Q: What does HSE06 give for cadmium metavanadate (CdV$_2$O$_6$) (Pbcn)?
A: The calculated direct gap E$_g$^dir is 3.73 eV and the calculated SOC-corrected band gap is 3.70 eV.